{"compound": "cubic Al5Mn3Ni8", "space_group": "Pm-3m, no. 221", "method": "r²SCAN", "atomic volume [Å3/atom]": 11.9}
{"compound": "monoclinic Cu2FeIn2MnO8", "space_group": "P21/m, no. 11", "method": "r2SCAN+U", "bulk modulus K [GPa]": 167}
{"compound": "perovskite gadolinium scandate", "method": "r²SCAN", "magnetic moment per atom [μB per atom]": 0.00}
{"compound": "hexagonal GaO2Si", "space_group": "P-6m2, no. 187", "method": "r²SCAN", "magnetic moment per atom [μB per atom]": 0.00}
{"compound": "Ti2AsF", "space_group": "P4bm", "method": "r2SCAN+rVV10", "computed band gap Eg [eV]": 0.00}
{"compound": "CuHgF7", "space_group": "P21", "method": "SCAN", "computed smallest valence-to-conduction band separation at the same k-point [eV]": 1.61}
{"compound": "cubic Cs2H6Pt", "space_group": "Fm-3m, no. 225", "method": "the RPA on formation and cohesion (on r2SCAN's orbitals)", "RPA formation energy [eV atom⁻¹]": -0.39}
{"compound": "orthorhombic N4OTi4", "space_group": "Cmcm, no. 63", "method": "r²SCAN", "density [g/cm³]": 5.01, "signed distance to the hull of all other phases (positive above) [meV/atom]": 67, "energy of cohesion [eV atom⁻¹]": 6.56, "density of states at the Fermi level [per eV per atom]": 0.36}
{"compound": "tetragonal Co2La2S5", "space_group": "P-4m2, no. 115", "method": "r2SCAN+rVV10", "atomic volume [Å3/atom]": 22.3}
{"compound": "half-Heusler LiMgSb", "space_group": "F-43m", "method": "r2SCAN+rVV10", "formation energy [eV atom⁻¹]": -0.68}
{"compound": "CaV3O8", "space_group": "C2/m", "method": "HSE06", "remark": "the magnetic order is undecided", "largest atomic magnetic moment [μB]": 0.77, "saturation magnetisation μ_0M_s [T]": 0.07, "lowest energy among non-FM spin configurations, referenced to FM [meV per magnetic atom]": 0.0}
{"compound": "monoclinic As2GaGe", "space_group": "Cm, no. 8", "method": "r²SCAN", "magnetic moment per atom [μB per atom]": 0.00}